According to r²SCAN, Al₆Pb₄O₁₃ (I4̄3m) has a B0 of 95 GPa.